DFT results

compound & functional & remark & thermodynamic threshold (T = 0 K) [eV] \\
\hline
gas-phase electron-impact dissociative ionization BH2(CF3) + e⁻ → H⁺ + BH(CF3) + 2e⁻ & CCSD(T)//ωB97X-D3(BJ) & not checked against measurements & 18.16 \\